α-Al2O3 [No. 167], defect pair of a gallium atom occupying an aluminum lattice site and an oxygen vacancy (Ga_{Al}–V_{O}), N↑ − N↓ equivalent to 1 μB at q = +1 and 0 μB at q = 0
functional: DD-r2SCAN
remark: one charge is never the lowest (negative U); such values missed their lab check
emission width at 0 K (electron capture at charge +1): 0.66 eV
emission width at 0 K (hole capture at charge 0): 0.66 eV

bare monoclinic HfO2(001), ordered monolayer of the sulfonic acid C6H6O3S (R-SO3H → RSO3* + H*, R = phenyl, H* on a surface anion), 2.53 molecules per nm², 2 per cell
functional: BEEF-vdW on rev-vdW-DF2 geometries
remark: this kind of calculation missed its lab check; such changes were mostly too negative; the surface may rebuild to a lower form; includes a rearrangement of the surface
change in work function on coating (the step in the vacuum level, with no band bending): -0.86 eV

reconstructed a-SiO2 surface with OH, recoil ejection of Si from the surface, kick along the outward normal to the Si atom and not to its ligands, which has 4 Si-O bonds to the surface or its ligands and lies 2.57 Å below the highest atom, 1.45 nm² cell at 0 K
functional: RPBE on r2SCAN geometries
remark: not checked against measurements; a learned potential made the glass
frozen-atom removal energy (to take neutral Si far away with every atom frozen): 19.51 eV

bare, unpassivated (110) GaAs, N atom (in N2, which has no bond to the surface; bonded to N; one of 2 alike) of reacted N2O (split into N2 (with no bond to the surface) and O (on Ga)), at a coverage of 0.74/nm²
functional: PBEsol ΔSCF on r2SCAN+rVV10 geometries
remark: its lab check passed, but had no case like this; other products may be lower; less sure, as electrons probably drifted into a level that the hole pulls down; a charge-transfer final state, so the main line may lie higher
core-level N 1s binding energy (from the vacuum level of the adsorbate-free surface, calibrated to one measured line): 405.99 eV

clean (111) surface of copper, O atom (bonded to N, and to Cu of the surface) of intact adsorbed Co(CO)3(NO), at a coverage of 1.14/nm²
functional: PBEsol ΔSCF on r2SCAN+rVV10 geometries
remark: not checked against measurements
core-level O 1s binding-energy shift (relative to O bonded to N in gaseous Co(CO)3(NO), after adding the adsorbate-free surface's work function): -4.92 eV

slab model of the monoclinic Hf0.5Zr0.5O2 (-111) surface (P21/c, free-standing, 6 cation layers), alternate hafnium and zirconium planes, bare faces, 2 neodymium in place of hafnium and 1 oxygen vacancy per 44 Å² cell, dopants in the second cation layer
functional: one-shot HSE06 on r2SCAN+rVV10 orbitals and geometries
remark: the same calculation in r2SCAN+rVV10 missed its lab check; includes a move of the O vacancy to the surface
segregation energy from the film's middle (negative if favorable): -0.436 eV per Nd

Cu transport along the Σ7 symmetric tilt grain boundary of fcc Ir (boundary plane (321), tilt axis [-111])
functional: RPBE
remark: the same calculation in r2SCAN missed its lab check
migration barrier of the pair of substitutional Cu and a vacancy on Ir sites (along [-111]): 1.25 eV
migration barrier of the pair of substitutional Cu and a vacancy on Ir sites (along [1-45]): 1.32 eV
migration barrier of the Cu interstitial or interstitialcy (along [-111]): 2.25 eV
migration barrier of the Cu interstitial or interstitialcy (along [1-45]): 2.67 eV

cubic ordered Mg0.125Zn0.875Se [No. 216], germanium atom occupying a selenium lattice site (Ge_{Se}), ordered alloy, 16e Wyckoff site, 4-fold Zn coordination, average bond length 2.47 Å
functional: r2SCAN
remark: the spin is unsure
unpaired electrons (charge +4): 0.0
unpaired electrons (charge 0): 2
unpaired electrons (charge -1): 1
unpaired electrons (charge -2): 0.0
local moment on the Ge atom (charge 0, in its PAW sphere): 0.49 μB

bare Pd(111), Si atom (in SiH; bonded to H, and to 3 Pd of the surface) of reacted SiH4 (split into SiH (on Pd) and 3 × H (on Pd)), coverage 0.95 per nm²
functional: r2SCAN on r2SCAN+rVV10 geometries
remark: other products may be lower
Bader charge of Si (ground state): 1.82 e
Bader charge of Si (with the core hole, counting its charge): 0.62 e
adsorbate's gain of Bader electrons with the core hole (which overstates the charge transfer): 1.87

bare Mo(110), surface Mo atom (bonded to H and 10 Mo, and to Si of the adsorbate; 0.1 Å above the adsorbate-free surface's top heavy atom; one of 2 alike) beside reacted SiH3(NEt2) (split into C4H11NSi (on Mo) and 2 × H (on Mo)), coverage 0.89 per nm²
functional: r2SCAN ΔSCF on r2SCAN+rVV10 geometries
remark: its lab check passed, but had no case like this; other products may be lower
core-level Mo 3d5/2 binding energy (from the Fermi level, calibrated to one measured line): 227.66 eV
core-level Mo 3d5/2 binding-energy shift (relative to the substrate's own line): -0.24 eV
initial-state part of the Mo 3d5/2 shift (relative to the substrate's own line): -0.22 eV
final-state (screening) part of the Mo 3d5/2 shift (relative to the substrate's own line): -0.02 eV

a-InGaZnO (In:Ga:Zn = 5:1:3), In atom (bonded to 6 O; 3.39 Å from the defect) at an O vacancy (charge +2; the missing O was bonded to 2 In and 2 Zn; nearest metals In at 2.1 Å, Zn at 2.2 Å, In at 2.6 Å, Zn at 2.8 Å and In at 3.4 Å)
functional: r2SCAN
remark: such values missed their lab check, which had only other elements; a learned potential made the glass
quadrupole coupling C_Q of ¹¹⁵In: -184 MHz
field-gradient asymmetry η: 0.72

MgZnO2 (Pmc21) with Hf replacing 6.25% of the Mg atoms, i.e. 1.3×10²¹ Hf atoms per cm³, ordered alloy supercell, periodic charge-neutral doping, pristine r2SCAN lattice constants, SOC not included
functional: TASK on r2SCAN geometries
remark: not checked against measurements
shift of the valence band edge on doping (aligned at the host's cores): -0.075 eV
spectral weight kept by the valence band edge: 89 %
share of the valence band edge on Hf: 0.2 %
shift of the conduction band edge on doping (aligned at the host's cores): -0.283 eV
spectral weight kept by the conduction band edge: 99 %
share of the conduction band edge on Hf: 2.3 %

wurtzite AlN [P63mc], Zr on Al's site next to a vacancy of N, charge +1, spin 1/2, about Cs symmetry, nucleus: Al with 4 N at 1.88 to 1.96 Å, 4.75 Å from the atom with the most spin
functional: r2SCAN on HSE06 geometries
quadrupole coupling eQVzz/h of ²⁷Al: 6.30 MHz
net spin on the atom (in its Voronoi cell): 0.006 electrons

interstitial O near the interface of SiO2 on Si0.75Ge0.25(110) strained to Si, 0.6 Å into the Si0.75Ge0.25 from interface 1, bonded to 2 Si at charge 0, Fermi level at the VBM of Si0.75Ge0.25, against O2 molecules
functional: HSE06
remark: one site in one model; not checked against measurements
formation energy (charge 0): -2.94 eV

the reaction RhCl(CO)2* → Rh(CO)2* + Cl* on Si-terminated MnP-type RhSi(011) (axes b < a < c) precovered with 7.6 CH3 per nm², 1.58 nm² cell
functional: RPBE//rev-vdW-DF2
remark: the barrier may be too high, as the path starts above the reactants' lowest state; the layer rearranges into a higher form than its reference, and a lower one may exist; the search may have missed a lower arrangement of the layer
energy of the transition state relative to the gas-phase reactant: 1.19 eV
energy of the transition state less that on the clean surface, both relative to the gas: 3.13 eV

cubic ordered Mg0.75Cd0.25Te [No. 215], hydrogen atom occupying a tellurium lattice site (H_{Te}), ordered phase of the alloy
functional: HSE06
remark: spin-orbit coupling matters here, and is left out; the host's gap may be too narrow; this method missed its lab check
transition level above valence band (+1/-1): 1.94 eV
transition level below conduction band (+1/-1): 0.82 eV